Calculated properties

With r2SCAN, we obtain for the F_O–Vac_Si pair in alpha-quartz silica (charge -3, atom: Si with 1 F at 1.58 Å and 3 O at 1.61 to 1.63 Å, 1.6 Å from the defect) a Bader charge of Si (ground state) of 3.24 e and a change in the Bader charge of Si (from the perfect crystal) of 0.01 e. Calculations on a surface Si atom (bonded to H and 3 Si; level with the surface's top heavy atom; one of 8 alike) of Si(100)-(2×1), with one H on each dimer atom with r2SCAN on r2SCAN+rVV10 geometries yield a Bader charge of Si (ground state) of 0.56 e and a Bader charge of Si (with the core hole, counting its charge) of -0.71 e.